Calculated properties

When Sr3Co2O4Cl2 in I4/mmm is calculated with r²SCAN+U, the mean on site force constant (Sr) is 108 N/m, the mean on site force constant (Co) is 179 N/m, the mean on site force constant (O) is 134 N/m and the mean on site force constant (Cl) is 53 N/m.